Simulation summary

K3PmBi2Se6 (potassium promethium bismuth selenide) [C2/m, monoclinic] was studied in r2SCAN+rVV10, where its electron m* (∥ a) equals 0.40 m0, its electron mass parallel to the b-axis equals 0.41 m0 and its effective electron mass along c* equals 6.4 m0.
Within r2SCAN, Hf4C3N [Pm-3m] is found to have a 400–700 nm absorption cross section per volume of a sphere in water in the small-particle limit of 15 μm²/μm³ and a 700–1350 nm absorption cross section per volume of a sphere in water in the small-particle limit of 12 μm²/μm³.
Within r2SCAN+rVV10, AcTeCl [P4/nmm, tetragonal] is found to have an average Bader volume per Ac atom of 24.8 Å³, an average Bader volume per Te atom of 42.7 Å³ and an average Bader volume per Cl atom of 25.0 Å³.
Within r2SCAN, Pb3(SeO3)2Cl2 [C2/c, monoclinic] is found to have an electron effective mass at 21° from [10−1] of 0.60 m0 and an effective mass of electrons in the plane perpendicular to that direction of 0.43 m0.
RbPu2Br6 [P-31m] was studied in r2SCAN+U, where its Pu–Br nearest-neighbor distance equals 2.96 Å and its Rb–Br nearest-neighbor distance equals 3.46 Å.
Ca2MgAg4Al3 [P-4m2] was studied in r2SCAN, where its n(Ag 4d) per atom summed over filled states equals 9.8, its occupied Ag 4d band centre relative to E_F equals -5.52 eV, its n(Al 3p) per atom summed over filled states equals 2.9 and its occupied Al 3p band centre relative to E_F equals -2.34 eV.
intermetallic Mg6GaSn [P4/mmm, tetragonal] was studied in r2SCAN (remark: metallic, and in good metals electrons carry most of the heat), where its carrier thermal conductivity at room temperature according to the Wiedemann–Franz law equals 84 W m⁻¹ K⁻¹, its bulk-to-shear modulus ratio equals 1.71, its longitudinal sound velocity v_L equals 5.05 km s⁻¹, its transverse acoustic velocity equals 2.90 km s⁻¹, its Debye velocity equals 3.22 km s⁻¹, its Debye temp. equals 346 K and its minimum lattice thermal conductivity equals 0.79 W m⁻¹ K⁻¹.
intermetallic Y2Cu3Ga4Al [P-4m2, tetragonal] was studied in r2SCAN, where its reflectance dip wavelength equals 400 nm and its dip reflectance equals 45 %.
intermetallic Ca2LaCu2 [P4/mbm, tetragonal] was studied in r2SCAN, where its modulus of rigidity (G) equals 18.1 GPa, its Young's modulus of elasticity equals 46.8 GPa, its Poisson's ratio (μ) equals 0.30, its calculated density equals 4.34 g cm⁻³, its bulk modulus (K) equals 37.9 GPa and its universal anisotropy factor A_U equals 0.17.
ZnFe2F6 (zinc iron fluoride) [P42/mnm, tetragonal] was studied in r2SCAN+U, where its electron mass m* in the basal (ab) plane equals 0.52 m0 and its electron mass parallel to the c-axis equals 0.47 m0.
Within r2SCAN+rVV10, intermetallic Sr3Au2Bi2 [C2/m, monoclinic] is found to have a bulk modulus B of 42 GPa.
intermetallic Zr2TiNi [P4mm, tetragonal] was studied in r2SCAN, where its ρλ along the worst axis equals 15.8 ×10⁻¹⁶ Ω m².
Within r2SCAN, intermetallic VPd2Cu2 [C2/m, monoclinic] is found to have a V/N of 13.3 Å^3/atom.
In experiments on Rb3Bi2Br9 (orthorhombic, Pnma), the band gap is 2.62 eV. Within HSE06, Rb3Bi2Br9 (rubidium bismuth bromide) [P21/c, monoclinic] is found to have a calculated direct band gap of 3.56 eV, a calculated band gap with SOC of 2.60 eV and a calculated lowest direct bandgap including spin-orbit interaction of 2.60 eV.
Within HSE06, GaVO3 (gallium vanadium oxide) [Pnma, orthorhombic] is found to have a calculated bandgap energy of 2.61 eV.
Fr(NH3)NH2 [Pnma, orthorhombic] was studied in r2SCAN, where its heat of formation equals -0.37 eV atom⁻¹.